Calculated properties

Within rev-vdW-DF2, the band of the rock of CH3 bonded to N (mixed with the rock of CH3 bonded to C; N-C stretch of CH2 bonded to C and N; the higher in wavenumber of 2 such; 6 modes per cell) at the reacting site after the step Hf(NEtMe)4 → Hf(NEtMe)3* + NEtMe* on clean Ge(100)-p(2×2) with buckled dimers (lateral cell size 1.3 nm²) (remark: not checked against measurements; the product may have lower forms) is found to have an infrared intensity I_⊥ (per cell, field perpendicular to the surface plane) of 34 km/mol.

the thermal Ir ALD process (precursor: (1,5-cyclooctadiene)(ethylcyclopentadienyl)iridium(I), reactant: NH3, substrate: Ir(211)) (doses: 10 Pa for 2 s then 100 Pa for 10 s, with 5 s purges, cod: 1,5-cyclooctadiene) was studied in a mean-field microkinetic model on optB88-vdW//rev-vdW-DF2 (worse than guessing on published processes) (remark: this model missed its lab check; every site acts as a step edge in the model; the precursor already loosens a ligand as it lands; the model has no sink for the precursor's carbon, so any that stays limits growth; no sign that the precursor is stable; near this end, the cycles swing, perhaps falsely, and their mean is taken), where its upper bound of the ALD temperature window, 50–400 °C scan equals 400 °C.